r²SCAN gives chalcopyrite lithium indium diselenide(1 1 0) surface an E_surf of 0.46 J m⁻².
r²SCAN predicts that the (11-20) surface of Na6WN4 in P63mc has an E_surf of 0.58 J m⁻².
Experimentally, SiC (hexagonal, P63mc) has a mean surface energy of 3 J/m². r²SCAN predicts that 4H-silicon carbide(20-21) surface in P63mc (remark: may be polar) has an E_surf of 3.45 J m⁻².
PBEsol predicts that tetragonal LaIr2Si2(0 0 1) surface in I4/mmm (a different cut) has an E_surf of 1.56 J m⁻².
r²SCAN+U+rVV10 predicts that trigonal Tl3V5O14(10-11) surface in P31m has an E_surf of 0.50 J m⁻².
r²SCAN+rVV10 gives monoclinic tin diselenide(0 0 1) surface in P2/m an E_surf of 0.18 J m⁻².
r²SCAN predicts that orthorhombic Ta17SbN30(3 0 2) surface in Amm2 has an E_surf of 1.34 J m⁻².
r²SCAN predicts that the (110) surface of La3NbO7 in Cmcm has an E_surf of 0.95 J m⁻².
r²SCAN predicts that tetragonal BaTi8NbGa26AlO5(0 0 1) surface in I4mm has an E_surf of 0.42 J m⁻².
r²SCAN predicts that rhombohedral Mg3Ni5Pt(11-26) surface in R-3m has an E_surf of 1.84 J m⁻².
r²SCAN gives hexagonal Ti2TaMoC4(10-11) surface in P63/mmc an E_surf of 2.73 J m⁻².
r²SCAN predicts that orthorhombic TaWCN(1 0 0) surface in Pmm2 has an E_surf of 3.85 J m⁻².